Computed values

Crystal  Case  Theory  Remark  Position of the vertical -1 → -2 level above the top of the valence band of In0.5Ga0.5As [eV]  Franck-Condon relaxation energy in charge state -2 after the vertical transition from -1 [eV]  Position of the vertical -2 → -1 level above the top of the valence band of In0.5Ga0.5As [eV]  Franck-Condon relaxation energy in charge state -1 after the vertical transition from -2 [eV]  Offset ΔQ of the potential energy minima in the configuration coordinate diagram, -1/-2 [amu^½ Å]
an As vacancy near the interface of Al2O3 on cation-terminated In0.5Ga0.5As(001)  4.8 Å into the In0.5Ga0.5As from interface 2, the lower cation-terminated (001) face of In0.5Ga0.5As against Al2O3, at a site bonded to 2 Ga + 2 In  DFT-HSE06  one site in one model; one charge is only metastable; includes a wider rearrangement of the stack; this method missed its lab check; includes rebonding  1.37  0.17  0.70  0.50  12.4